- amorphous indium gallium oxide with an atomic In:Ga ratio of 3:1, O atom (bonded to 1 In and 2 Ga; 2.35 Å from the defect) at an O vacancy holding two H (charge +2; as one H on metal and a hydroxyl; the missing O was bonded to 2 In and 2 Ga; nearest metals Ga at 1.8 Å, In at 2.4 Å, Ga at 2.4 Å, In at 2.4 Å and Ga at 3.4 Å): r²SCAN (remark: not checked against measurements; a learned potential made the glass; without the cell's charged background, about 0.2 eV higher per unit of positive charge; with the core hole its sign may differ) O 1s binding energy shift in the initial-state approximation, relative to the O mean in the pristine film 0.37 eV, initial-state ΔBE(O 1s) vs. the same atom without the defect 0.22 eV
- amorphous indium zinc oxide with an atomic In:Zn ratio of 5:1, O atom (bonded to 3 In; 3.75 Å from the defect) at an O vacancy (charge 0; the missing O was bonded to 2 In and 2 Zn; nearest metals In at 1.6 Å, Zn at 1.9 Å, In at 2.2 Å, Zn at 2.7 Å and In at 3.8 Å): r²SCAN (remark: not checked against measurements; a learned potential made the glass; it may ionize in a larger cell; with the core hole its sign may differ) O 1s binding energy shift in the initial-state approximation, relative to the O mean in the pristine film -0.43 eV, initial-state ΔBE(O 1s) vs. the same atom without the defect 0.08 eV
- amorphous 1:3:2 indium-gallium-zinc oxide, O atom (bonded to 3 Ga; 3.88 Å from the defect) at interstitial H (charge +1; as a hydroxyl; nearest metals Zn at 2.3 Å, Ga at 2.3 Å, Zn at 2.8 Å, Ga at 2.9 Å and Ga at 3.0 Å): r²SCAN (remark: not checked against measurements; a learned potential made the glass; includes a lasting rearrangement of the glass; without the cell's charged background, about 0.2 eV higher per unit of positive charge; with the core hole its sign may differ) O 1s binding energy shift in the initial-state approximation, relative to the O mean in the pristine film -0.13 eV, initial-state ΔBE(O 1s) vs. the same atom without the defect 0.05 eV
- amorphous gallium zinc oxide with an atomic Ga:Zn ratio of 2:1, O atom (bonded to 1 Ga and 2 Zn; 2.74 Å from the defect) at an O vacancy with one H 4.1 Å away (charge -1; as H on metal; the missing O was bonded to 2 Ga and 1 Zn; the metals nearest to the vacant site are Zn at 1.3 Å, Ga at 1.4 Å, Ga at 2.5 Å, Ga at 3.3 Å and Ga at 3.7 Å): r²SCAN (remark: not checked against measurements; a learned potential made the glass; metals trap two of the electrons; includes a lasting rearrangement of the glass; without the cell's charged background, about 0.2 eV higher per unit of positive charge; with the core hole its sign may differ) O 1s binding energy shift in the initial-state approximation, relative to the O mean in the pristine film -0.56 eV, initial-state ΔBE(O 1s) vs. the same atom without the defect 0.07 eV
- amorphous 1:2:1 indium-gallium-zinc oxide, O atom (bonded to 3 In and 1 Zn; to 3 In without the defect; 3.24 Å from the defect) at an O vacancy (charge 0; the missing O was bonded to 1 In and 2 Ga; nearest metals Ga at 1.6 Å, Ga at 1.6 Å, In at 2.9 Å, Ga at 3.1 Å and Zn at 3.1 Å): r²SCAN (remark: not checked against measurements; a learned potential made the glass; with the core hole its sign may differ) O 1s binding energy shift in the initial-state approximation, relative to the O mean in the pristine film -0.65 eV, initial-state ΔBE(O 1s) vs. the same atom without the defect 0.28 eV
- amorphous indium zinc oxide with an atomic In:Zn ratio of 1:1, O atom (neighbours Zn at 1.97 Å (which has 3 O), Zn at 2.13 Å (5 O), Zn at 2.13 Å (4 O), In at 2.17 Å (6 O), Zn at 2.50 Å (5 O); 2.51 Å from the defect) at an O vacancy with one H 2.3 Å away (charge -1; as H on metal; the missing O was bonded to 1 In and 3 Zn; the metals nearest to the vacant site are In at 1.5 Å, Zn at 1.7 Å, Zn at 1.9 Å, Zn at 2.4 Å and Zn at 3.4 Å): r²SCAN (remark: not checked against measurements; a learned potential made the glass; it may ionize in a larger cell; metals trap two of the electrons, and in HSE06 such forms are almost never as stable as charge +1; without the cell's charged background, about 0.2 eV higher per unit of positive charge; with the core hole its sign may differ) O 1s binding energy shift in the initial-state approximation, relative to the O mean in the pristine film 0.00 eV, initial-state ΔBE(O 1s) vs. the same atom without the defect 0.64 eV
- amorphous indium gallium oxide with an atomic In:Ga ratio of 2:1, O atom (bonded to 4 In; 2.78 Å from the defect) at an O vacancy holding one H (charge -1; as H on metal; the missing O was bonded to 2 In and 1 Ga; nearest metals In at 1.6 Å, Ga at 1.8 Å, In at 2.2 Å, In at 3.5 Å and In at 3.5 Å): r²SCAN (remark: not checked against measurements; a learned potential made the glass; it may ionize in a larger cell; metals trap two of the electrons, and in HSE06 such forms are almost never as stable as charge +1; without the cell's charged background, about 0.2 eV higher per unit of positive charge; with the core hole its sign may differ) O 1s binding energy shift in the initial-state approximation, relative to the O mean in the pristine film 0.15 eV, initial-state ΔBE(O 1s) vs. the same atom without the defect 0.07 eV
- amorphous In-Ga-Zn oxide (In:Ga:Zn = 2:1:3), O atom (bonded to 4 Zn; 2.95 Å from the defect) at an O vacancy holding one H (charge +1; as H on metal; the missing O was bonded to 1 In and 2 Zn; nearest metals Zn at 1.8 Å, In at 2.0 Å, Zn at 2.6 Å, Zn at 3.4 Å and Zn at 3.4 Å): r²SCAN (remark: not checked against measurements; a learned potential made the glass; without the cell's charged background, about 0.2 eV higher per unit of positive charge; with the core hole its sign may differ) O 1s binding energy shift in the initial-state approximation, relative to the O mean in the pristine film 0.09 eV, initial-state ΔBE(O 1s) vs. the same atom without the defect 0.21 eV
- amorphous In-Ga-Zn oxide (In:Ga:Zn = 1:3:6), O atom (bonded to 1 Ga and 3 Zn; 3.29 Å from the defect) at interstitial H (charge -1; as a hydroxyl; nearest metals Zn at 2.4 Å, Ga at 2.4 Å, Ga at 2.6 Å, Ga at 2.8 Å and Zn at 3.1 Å): r²SCAN (remark: not checked against measurements; a learned potential made the glass; metals trap two of the electrons, and in HSE06 such forms are almost never as stable as charge +1; without the cell's charged background, about 0.2 eV higher per unit of positive charge; with the core hole its sign may differ) O 1s binding energy shift in the initial-state approximation, relative to the O mean in the pristine film 0.16 eV, initial-state ΔBE(O 1s) vs. the same atom without the defect 0.06 eV
- amorphous indium gallium oxide with an atomic In:Ga ratio of 1:5, O atom (bonded to 1 In and 2 Ga; 3.36 Å from the defect) at interstitial H (charge -1; as a hydroxyl; nearest metals Ga at 2.6 Å, Ga at 2.6 Å, Ga at 2.8 Å, Ga at 2.8 Å and In at 3.0 Å): r²SCAN (remark: not checked against measurements; a learned potential made the glass; the structure isn't a minimum in HSE06; metals trap two of the electrons, and in HSE06 such forms are almost never as stable as charge +1; includes a lasting rearrangement of the glass; without the cell's charged background, about 0.2 eV higher per unit of positive charge; with the core hole its sign may differ) O 1s binding energy shift in the initial-state approximation, relative to the O mean in the pristine film -0.10 eV, initial-state ΔBE(O 1s) vs. the same atom without the defect 0.47 eV
- amorphous indium gallium oxide with an atomic In:Ga ratio of 1:2, O atom (bonded to 1 In and 2 Ga; 3.35 Å from the defect) at an O vacancy (charge +2; the missing O was bonded to 3 Ga; nearest metals Ga at 2.0 Å, Ga at 2.1 Å, Ga at 2.2 Å, In at 3.2 Å and Ga at 3.7 Å): r²SCAN (remark: not checked against measurements; a learned potential made the glass; includes a lasting rearrangement of the glass; without the cell's charged background, about 0.2 eV higher per unit of positive charge; with the core hole its sign may differ) O 1s binding energy shift in the initial-state approximation, relative to the O mean in the pristine film 0.23 eV, initial-state ΔBE(O 1s) vs. the same atom without the defect 0.06 eV
- amorphous 3:1:2 indium-gallium-zinc oxide, O atom (bonded to 3 In and 1 Zn; 3.47 Å from the defect) at interstitial H (charge -1; as a hydroxyl; nearest metals Zn at 2.6 Å, In at 2.8 Å, Ga at 2.8 Å, In at 2.8 Å and Zn at 2.9 Å): r²SCAN (remark: not checked against measurements; a learned potential made the glass; it may ionize in a larger cell; metals trap two of the electrons, and in HSE06 such forms are almost never as stable as charge +1; without the cell's charged background, about 0.2 eV higher per unit of positive charge; with the core hole its sign may differ) O 1s binding energy shift in the initial-state approximation, relative to the O mean in the pristine film -0.49 eV, initial-state ΔBE(O 1s) vs. the same atom without the defect -0.32 eV